| Formula | Symmetry | Theory | Result |
|---|---|---|---|
| C₁₀H₁₇AuCuN₆O | P1̄ | r²SCAN+rVV10 | formation energy -0.01 eV/atom |
| Au1 Rb2 S4 Sb1 | Pbcm | r²SCAN+rVV10 shifted to the HSE06 gap | calculated onset above band gap 0.11 eV; onset of direct absorption at 10 per μm 3.69 eV; direct absorption at 589 nm 0.00 per μm; efficiency of an ideal solar cell 0.5 μm thick by direct absorption 11.6 % |
| Ag1 Pd1 Si2 Sr1 | I4̄m2 | DFT (r2SCAN) | plasma frequency 5.32 eV; rms Fermi velocity 7.19 ×10⁵ m/s; resistivity times mean free path 13.0 ×10⁻¹⁶ Ω m²; lowest plasma frequency 4.86 eV; highest plasma frequency 6.13 eV; resistivity times mean free path along best axis 10.1 ×10⁻¹⁶ Ω m² |
| Ba1 Pd2 Si1 | Cmcm | DFT (r2SCAN) | plasma frequency 3.96 eV; rms Fermi velocity 5.82 ×10⁵ m/s; resistivity times mean free path 20.5 ×10⁻¹⁶ Ω m²; lowest plasma frequency 1.29 eV; highest plasma frequency 4.85 eV; resistivity times mean free path along best axis 13.6 ×10⁻¹⁶ Ω m² |
| Bi1 Cr1 O4 | Fddd | r²SCAN+U | states at the Fermi level 0.10 per eV per atom |
| Bi1 Lu1 O3 | Pnma | DFT (r2SCAN) | bulk modulus 136 GPa |
| Au3 Nb1 Pd4 | I4/mmm | DFT (r2SCAN) | states at the Fermi level 0.47 per eV per atom |
| Co1 Cu1 Ni2 | R3m | DFT (r2SCAN) | nearest neighbours (Co–Ni) 2.46 Å; nearest neighbours (Cu–Cu) 2.47 Å |